DFT results

When MoCl5 adsorbed on a full inhibitor layer of (dimethylamino)trimethylsilane (bound by SiMe3(NMe2) + H* → SiC3H9* + C2H7N; 2.0 per nm²), less one molecule per cell, on beta-Si3N4 (0001) with 6.0 OH and 6.0 NH groups per nm² (1.50 nm² surface unit cell, gas-phase pressure of 10 Pa) is calculated with transition-state theory on r2SCAN+rVV10 (remark: not checked against measurements; the slab has a lower form; with estimated vibrations), the log10 of the equilibrium fractional coverage by the intact molecule, ignoring reactions (400 °C) is -3.3.
When the reaction O-H* + Ti(OiPr)4 → O-Ti(OiPr)3* + iPrOH (first ligand exchange) on hydroxylated monoclinic HfO2(-111), with 2.3 terminal OH and 2.3 bridging OH per nm² (1.31 nm² cell) is calculated with r2SCAN+rVV10, the H-O distance at the transition state (a bond that the reaction forms) is 1.13 Å, the Ti-O distance at the transition state (a bond that the reaction forms) is 2.10 Å, the O-H distance at the transition state (a bond that the reaction breaks) is 1.28 Å, the Ti-O distance at the transition state (a bond that the reaction breaks) is 2.05 Å and the lower bound on the transition state's imaginary frequency is 619 cm-1.
We ran PBEsol on randomly distributed Si vacancies in trimolybdenum silicide (Mo3Si) (Pm-3n, No. 223) (defect-to-lattice-site ratio 12.0:100, corresponding to 48% of the silicon positions) and found that its root-mean-square displacement of the atoms from their lattice sites is 0.07 Å and its largest principal strain against the perfect crystal at equal volume (in any cell, uncertain by up to 2 points) is 0.5 %.
We ran DD-r2SCAN on B replacing Si complexed with B replacing Si in α-quartz silica (most stable configuration of each charge state) (remark: the supercell may bias an open shell's anisotropy; not checked against measurements) and found that its slope of the formation energy with tensile biaxial strain in the (001) plane (charge -1, Fermi level at the valence band top) is 91 meV/%, its slope of the formation energy with tensile strain under uniaxial stress along [100] (charge -1, Fermi level at the valence band top, minimum over orientations) is 27 meV/% and its slope of the formation energy with tensile strain under uniaxial stress along [100] (charge -1, Fermi level at the valence band top, maximum over orientations) is 50 meV/%.